Computed values

WC+SOC gives Al3ZnIn2 (P4/mmm) (remark: doubtful) a DOS near EF (about ±0.2 eV) of 0.400 states/eV per atom. optB88-vdW gives WLuSr2O6 (C2/m, #12) (+4.5% shear strain between [100] and [010]) a DOS near EF (about ±0.2 eV) of 0.366 states/eV per atom, an E_strain of 3.760 meV per atom and a σ_shear of 2.126 GPa. SCAN predicts that Hf3CO2 (Immm, #71) has a DOS near EF (about ±0.2 eV) of 0.278 states/eV per atom. r2SCAN gives Zn2AgMg (Cmmm, #65) a DOS near EF (about ±0.2 eV) of 0.272 states/eV per atom, a mean carrier speed at the Fermi energy of 11.08 10⁵ m/s, a free-carrier plasma energy averaged over all directions of 8.521 eV and a ρ × λ (directional average) of 8.743 10⁻¹⁶ Ω m².